First-principles data

* BaRh6Ga12 (R-3m): r²SCAN electric field gradient V$_{zz}$ at Ba 2.29 ×10²¹ V/m², EFG asymmetry parameter η at the Ba site 0.00, Ba NQCC (absolute value) 13.1 MHz, highest Ba NQR frequency 6.53 MHz, electric field gradient V$_{zz}$ at Rh -2.51 ×10²¹ V/m², EFG asymmetry parameter η at the Rh site 0.67
* tetragonal manganese platinum arsenide Mn$_2$Pt$_9$As (P4/mmm): r²SCAN DOS(E$_F$) 0.66 per eV per atom